Computed values

formula & space group & system & method & result \\
\hline
SrB$_{2}$PtO$_{6}$ & R$\bar{3}$, No. 148 & at p = 2 GPa & GLLB-SC & calculated energy gap 3.76 eV \\
La$_{3}$CSb & Pm$\bar{3}$m, No. 221 & - & PET-MAD-S 1.6 (machine-learned potential) & incompressibility 63 GPa \\